Computed values

| Compound | Symmetry | System | Method | Result | measured |
|---|---|---|---|---|---|
| fergusonite YNbO4 | C2/c | Cr on Nb's site | the study of a defect in HSE06 (with r2SCAN's lattice and size correction) | HSE06 donor charge transition level below the conduction band minimum 3.56 eV; HSE06 acceptor ionisation energy of the defect, measured from the top of the valence band 2.37 eV; deepest defect transition level measured from the nearer of the VBM and CBM (HSE06) 2.37 eV | - |
| ZrIrAl5 | No. 123 | - | r2SCAN | D_calc 5.86 g/cm³; E_compound − E_competing phases 21 meV per atom; cohesive energy (E_coh) 5.09 eV atom⁻¹; electronic DOS g(E_F) 0.31 per eV per atom | - |
| SnSe2 | I-42d | - | r2SCAN+rVV10 | heat of formation -0.38 eV atom⁻¹ | SnSe2 (P-3m1): formation enthalpy = -124.7 kJ/mol, or -0.4308 eV/atom (298 K) |
| CaZrTeO6 | No. 149 | - | r2SCAN+rVV10 | bulk modulus B 108 GPa | - |
| DyCu4Ag | No. 216 | (110) slab, slab: large | r2SCAN | E_ads(F) from r2SCAN -2.178 eV | - |
| Nd5Co2O12 | No. 12 | (11-2) slab | r2SCAN | γ_surf 0.79 J/m2 | - |
| KSr2BiF8 | No. 139 | - | r2SCAN | direction-averaged CLTE at 300 K (full QHA with r2SCAN) 23.2 ppm/K; r²SCAN fraction of the positive part of CTE(300 K) compensated by modes with γ_i < 0 0.00 % | - |
| wolframite-type magnesium tungstate | No. 13 | - | derived from HSE06, and from the study of self-trapping (r2SCAN, with the carrier's self-interaction removed), with any spin-orbit correction | calculated self-trapped electron level above the VBM (any SOC correction included in the gap) 3.62 eV | - |